Calculated properties

| compound | space group | theory | result |
|---|---|---|---|
| YPd2P2 | P4/nmm, #129 | r2SCAN meta-GGA | interband ε_2 at 0.5 eV 36; interband ε_2 at 0.75 eV 41; interband ε_2 at 1 eV 33; interband ε_2 at 1.25 eV 29; interband ε_2 at 1.5 eV 18; interband ε_2 at 2 eV 13 |
| HfZr2Pt | Imm2 | r2SCAN meta-GGA | interband ε_2 at 3 eV 14; interband ε_2 at 5 eV 12 |
| MgPtAl | P-62m, #189 | r2SCAN meta-GGA | interband ε_2 at 0.5 eV 102; interband ε_2 at 0.75 eV 72; interband ε_2 at 1 eV 39; interband ε_2 at 1.25 eV 40; interband ε_2 at 1.5 eV 30; interband ε_2 at 2 eV 21 |
| Mg3CuZn2 | Cmcm, #63 | r2SCAN meta-GGA | interband ε_2 at 0.5 eV 122; interband ε_2 at 0.75 eV 91; interband ε_2 at 1 eV 75; interband ε_2 at 1.25 eV 52; interband ε_2 at 1.5 eV 35; interband ε_2 at 2 eV 18 |